Simulation summary

Crystal; Space group; Method; Result
Pd3GaAs; Pmc21; r2SCAN; "electrons per atom (filled shells, Pd 4d) 9.2; band centre from the Fermi level (filled shells, Pd 4d) -3.40 eV; electrons per atom (filled shells, Ga 4s) 1.2; band centre from the Fermi level (filled shells, Ga 4s) -6.83 eV; electrons per atom (filled shells, Ga 4p) 2.0; band centre from the Fermi level (filled shells, Ga 4p) -3.69 eV"
Ba3Ag2In4; C2/m; r2SCAN; "elastic constant (C44) 22.8 GPa; elastic constant (C55) 13.7 GPa; elastic constant (C66) 18.0 GPa; elastic constant (C15) -5.8 GPa; elastic constant (C25) -4.3 GPa; elastic constant (C35) -9.1 GPa"
C8H18BrNO2SZn; No. 2; r²SCAN+rVV10; "electron mass (at 5° from the normal to the ac plane) 1.0 m_e; electron mass (at 17° from [101]) 2.3 m_e; electron mass (at 4° from [10−1]) 32 m_e"
AgCuLa; No. 12; r2SCAN; bulk modulus 68 GPa
C3Ga3Sc2Ti4; No. 15; r2SCAN; "mean Bader charge (Sc) 1.63 e; mean Bader charge (Ti) 1.51 e; mean Bader charge (Ga) -1.04 e; mean Bader charge (C) -2.07 e"
HgO5PTl; No. 15; r2SCAN; "calculated least direct gap 1.44 eV; calculated band gap with spin-orbit coupling 1.17 eV"
BaMoO8P2; No. 147; r²SCAN+U; bulk modulus 54 GPa
AuCaGaMg; No. 12; r2SCAN; states at Fermi level with spin-orbit coupling 0.39 per eV per atom